| crystal | symmetry | case | method | result | experiment |
|---|---|---|---|---|---|
| Hf2ZrS4Se2 | P3m1, #156 | -1% biaxial strain in the (0001) plane | r2SCAN+rVV10 | electron effective mass 0.50 m0 | - |
| NiTiGeSi | Pm, #6 | +1.6% biaxial strain in the (001) plane | DFT-r2SCAN | near-Fermi-level density of states (DOS, window half-width ≈ 0.2 eV) 0.567 states/eV per atom | - |
| PbHgBaSe3 | P-6, #174 | at 4 GPa | PET-OMat-S (machine-learned potential) | average volume per atom 30.8 Å³ per atom | - |
| ZrSiO4 | P-6m2, #187 | - | DFT-PBEsol | ρ 2.171 g cm⁻³; average nearest-neighbor distance ⟨d_NN⟩ 1.705 Å; cell parameter a 5.847 Å; cell length c 9.471 Å; average distance from the Zr site to its 4 nearest neighbors 1.946 Å | ZrSiO4 (zircon, I41/amd): density 4.68 g/cm³ (theoretical density) |